Simulation summary

crystal; system; theory; remark; result
unsupported (010) nanosheet comprising 3 cationic layers of m-HfO2 (P21/c); before adsorption; r2SCAN on r2SCAN+rVV10 geometries; "not checked against measurements; it may have no barrier to the lower form; only metastable"; "surface energy γ (mean of both faces) 2.3 J m-2; relative energy with the bulk monoclinic (P21/c) phase set to zero 1252.5 meV per cation; magnitude of the vacuum-level step across the film 0.00 eV"
freestanding (101)-oriented ZrO2 thin film 8 cation layers thick, cut from the ferroelectric orthorhombic Pca2_1 phase; c as the polar axis, H⁺ adsorbed on the negative surface and O exchanged for N on the positive surface, 1 of each per cell of area 37 Å²; r2SCAN on r2SCAN+rVV10 geometries; not checked against measurements; "surface energy γ (mean of both faces, relative to the crystal and free NH3 and H2O at 0 K) 1.9 J m-2; total energy referenced to the monoclinic (P21/c) bulk crystal and isolated NH3 and H2O at T = 0 K 605.7 meV per cation; E_rel of the parent crystal (reference: bulk monoclinic P21/c) 50.0 meV per cation; reaction energy ΔEr of the bare film with NH3, releasing H2O, per pair of charges placed on the faces (negative if exothermic) 0.091 eV"
freestanding Hf0.5Zr0.5O2 membrane with (101) faces and 5 cation layers, derived from the tetragonal P42/nmc polymorph; Miller indices referred to a 3.6 × 3.6 × 5.2 Å cell, alternating Hf and Zr planes, 4 O adsorbed as peroxide per 45 Å² cell on each surface; PBEsol on r2SCAN+rVV10 geometries; "not checked against measurements; it may have no barrier to the lower form; only metastable"; "surface energy γ (mean of both faces, relative to the crystal and free O2 at 0 K) 1.8 J m-2; energy with respect to the bulk monoclinic (P21/c) phase and isolated O2 at 0 K 613.8 meV per cation; peroxide formation energy per added O, referenced to the clean slab and O2 (negative = exothermic) 0.412 eV; magnitude of the vacuum-level step across the film 0.42 eV"
substrate-free brookite-type TiO2 film ((100) orientation, 6 cation layers); indices referred to a 9.2 × 5.4 × 5.1 Å cell, 1 O adsorbed as peroxide per 28 Å² surface cell on each side; LDA on r2SCAN+rVV10 geometries; not checked against measurements; "surface energy γ (mean of both faces, relative to the crystal and free O2 at 0 K) 1.2 J m-2; peroxide formation energy per added O, referenced to the clean slab and O2 (negative = exothermic) -0.015 eV; magnitude of the vacuum-level step across the film 0.01 eV"